Simulation summary

TiMn2B6 (R-3m) by LDA (remark: doubtful: it includes the strain energy of another functional's geometry) -> alloy formation enthalpy from the P6/mmm parent compounds MnB2 and TiB2 48.44 meV/atom